Calculated properties

TiSn3S4Se4 (space group C2/m, no. 12), -2.4% strain applied along the [001] axis by PET-OMat-S (machine-learned potential) → energy relative to the unstrained cell 3.250 meV/atom, uniaxial stress, positive in tension -1.753 GPa
ZrSi5N8 (space group I-4, no. 82) by PET-OMat-S (machine-learned potential) (remark: without LO-TO splitting) → highest zone-center phonon frequency 940 cm-1
NbW3S7Se (space group Pm, no. 6), -2% strain applied along the [100] axis by PBE+D3(BJ) → volume 17.7 Å³/atom
rhombohedral KAsF6, -1.5% strain applied along the [11-20] axis by DFT (PBE) → static dielectric constant 6.6
WCrN (space group P4/nmm), on the lattice of NbCrN by rSCAN → density of states within about 0.2 eV of the Fermi level 0.459 states/eV per atom
Al4TeSe2S (space group P3m1) by r²SCAN+rVV10 → volume 25.6 Å³/atom
LaTaFe4Si4 (space group C2/m, no. 12) by DFT (PBEsol) → density of states within about 0.2 eV of the Fermi level 0.850 states/eV per atom
rhombohedral LaAlO3 (space group R-3c, no. 167) by DFT (PBEsol) (remark: doubtful) → hole mass (harmonic mean over directions) 1.624 m_e
Sr3ZrSn2O9 (space group Cmmm, no. 65), (010) plane strained biaxially by +2%, remaining dimensions unchanged by SCAN (remark: doubtful) → hole mass (harmonic mean over directions) 1.190 m_e
ScAlAs2 (space group P4/mmm, no. 123) by r2SCAN meta-GGA → formation energy -0.86 eV/atom
HfZrSn2O8 (space group Pmmm, no. 47) by r2SCAN meta-GGA → lowest optical phonon at the zone centre (negative if imaginary) 68.37 cm⁻¹
β-Li3VO4, (001) biaxial strain, ε = -0.75% by DFT (PBEsol) → energy relative to the unstrained cell 0.646 meV/atom, mean in-plane stress, positive in tension -0.994 GPa
HfSc3N4 (space group Pm-3m, no. 221), -1.5% strain applied along the [001] axis by WC → density of states within about 0.2 eV of the Fermi level 0.148 states/eV per atom
Ni2Ge (space group P63/mmc, no. 194) by rev-vdW-DF2 → density of states within about 0.2 eV of the Fermi level 0.628 states/eV per atom
In3As2Sb (space group Cm, no. 8), Cm site ordering, fraction of unlike pairs = 44% by DFT (PBEsol) → energy relative to the Cm order with 50% unlike pairs 4.134 meV/atom
AgInSe2 (space group R-3m, no. 166) by DFT (PBE) (remark: doubtful: it includes the strain energy of another functional's geometry) → formation energy -0.31 eV/atom; vs experiment: AgInSe2 (I-42d): formation enthalpy -241.8 kJ/mol, or -0.6265 eV/atom
ScAlO3 (space group I4/mcm, no. 140) by DFT (PBEsol) → lattice constant a 5.108 Å, lattice constant c 7.160 Å, density 4.265 g/cm³, mean distance to the nearest neighbour 1.908 Å, shortest distance from Al to its first shell of neighbours 1.790 Å, longest distance from Al to its first shell of neighbours 1.891 Å; vs experiment: ScAlO3 (perovskite, Pnma): density 4.28 g/cm³
Ba3Al3SiGe2 (space group R32, no. 155), (0001) biaxial strain, ε = +3% by PET-MAD-S 1.6 (machine-learned potential) → volume 29.2 Å³/atom
KAgSnF6 (space group F-43m) by PBE+D3(BJ) → bulk modulus 37 GPa
BeGeS3 (space group R3m, no. 160) by PBE+D3(BJ) → mean electron effective mass 0.35 m_e
Nb6WC2N5 (space group P3m1, no. 156), (0001) biaxial strain, ε = +1% by MACE-MPA-0 (machine-learned potential) → energy relative to the unstrained cell 3.963 meV/atom, mean in-plane stress, positive in tension 5.674 GPa
Ag2InScO4 (space group P-3m1, no. 164), (0001) biaxial strain, ε = +1% by DFT (PBEsol) → calculated band gap 0.81 eV
AlW (space group Cmm2, no. 35) by MACE-MPA-0 (machine-learned potential) → volume 15.5 Å³/atom
Ga6PAs4Sb (space group R3, no. 146) by PET-OMAD-S (machine-learned potential) → volume 23.1 Å³/atom